Computed values

HSE06-D3(BJ)//r2SCAN+rVV10 predicts that the reaction O-H* + Ir(acac)3 → O-Ir(acac)2* + Hacac (Ir(acac)3 = tris(acetylacetonato)iridium) at a full inhibitor layer of (dimethylamino)trimethylsilane (bound by SiMe3(NMe2) + H* → SiC3H9* + C2H7N; 0.7 per nm²) on model SiOCH: methylated a-SiO₂, 2.8 Si-CH₃ nm⁻², 1.4 OH nm⁻² (1.45 nm² of surface per supercell) (remark: not checked against measurements; one patch of a glass that a learned potential made; the slab may have a lower form) has a transition-state energy (relative to the separated reactants) of 1.32 eV, a reaction energy (from the separated reactants to the adsorbed products) of 0.55 eV and a reaction energy (from the separated reactants to the separated products) of 2.31 eV.